Computed values

Compound & Case & Theory & Remark & Result \\
\hline
Si dangling bond (backed by two Si and one O) with As in place of the Si near the interface of SiO2 on Si0.75Ge0.25(001) strained to Si & within Si$_{0.75}$Ge$_{0.25}$, 0.8 Å from interface no. 2 & HSE06 hybrid DFT & one site in one model; one charge is only metastable; this method missed its lab check & transition level above valence band of Si0.75Ge0.25 (0/-1) 1.99 eV; transition level above valence band of Si0.75Ge0.25 (0/-2) 1.65 eV; transition level above valence band of Si0.75Ge0.25 (-1/-2) 1.30 eV \\
Si vacancy with added 2 H near the interface of pseudomorphic Si0.75Ge0.25 on Si(001) & within Si$_{0.75}$Ge$_{0.25}$, 3.4 Å from interface no. 1 & TASK & one site in one model; the same calculation in HSE06 missed its lab check & transition level above valence band of Si0.75Ge0.25 (0/-1) 0.64 eV \\
Au replacing Si near the interface of HfO$_2$ over SiO$_2$ on Si$_{0.75}$Ge$_{0.25}$(001) strained to the Si lattice & 3.0 Å into the Si$_{0.75}$Ge$_{0.25}$ from interface 1, its upper (001) face against SiO$_2$ & HISS & one site in one model; one charge is only metastable & transition level above valence band of Si0.75Ge0.25 (+1/0) -0.13 eV; transition level above valence band of Si0.75Ge0.25 (-1/-2) 1.24 eV \\